DFT results

Task: estimate the ωB97X-D3(BJ) result for gaseous P(SMe)3⁻ (doublet, anion of: tris(methanethiolato)phosphine).
Answer: shortest P-S distance (center to ligand) 2.107 Å, longest P-S distance (center to ligand) 2.779 Å, smallest S-P-S angle 99 degrees and largest S-P-S angle 104 degrees